First-principles data

compound, symmetry, functional, formation energy referenced to the Pnma phases of GeSe and GeS [meV/atom]
ordered GeSe0.5S0.5, No. 26, rev-vdW-DF2, 6.495